First-principles data

Co6Sn3TiZr2 (Immm) | DFT (LDA) (remark: doubtful: it includes the strain energy of another functional's geometry) | energy of mixing from ZrCo2Sn and TiCo2Sn in the Fm-3m structure: 8.881 meV/atom